First-principles data

Task: estimate the HSE06 result for a Mn–In defect pair (Mn_{Ga}–In_{Ga}) in GaN (charge 0, spin 2, about Cs symmetry, nucleus: Ga with 4 N at 1.94 Å, 3.26 Å from the atom with the most spin, mean of 2 alike).
Answer: nuclear quadrupole coupling constant (NQCC) of gallium-69 5.36 MHz, quadrupolar asymmetry parameter η_Q 0.51, site spin magnetisation (Voronoi-cell integration) 0.007 electrons, PAW-sphere s spin population of the atom 0.002 electrons, PAW-sphere p spin population of the atom 0.003 electrons and d-orbital spin population in the atom's PAW sphere 0.002 electrons